Simulation summary

r2SCAN+D3(BJ) predicts that ordered InTe₀.₅Se₀.₂₅S₀.₂₅ (Cm) has a unit-cell edge length a of 17.37 Å, a b-axis lattice constant of 4.141 Å, a lattice parameter c of 7.170 Å, a mass per unit volume of 5.368 g/cm3, a ⟨d_NN⟩ of 2.699 Å and a cell angle beta (conventional cell) of 97.87 °.

GGA-PBEsol gives Si substituting for P in InAlPAs (R3m) (under +3% of biaxial strain in the (0001) plane (on the ordered crystal's own axes), 1 in 7) a unit-cell edge length a of 4.195 Å, a lattice parameter c of 19.81 Å, an average bond length at the dopant site (4 nearest neighbors) of 2.531 Å and a lattice volume change on a per-atom basis of 0.372 %.